DFT results

crystal, system, method, remark, relative energy of OH beside two trapped electrons with respect to the hydride (q = -1) [eV]
interstitial H in amorphous In-Sn-Zn oxide (In:Sn:Zn = 4:1:1), mean over sites, DFT-r2SCAN, "a learned potential made the glass; not checked against measurements; some of its traps are shallow in r2SCAN, and may ionise in a larger cell", -0.52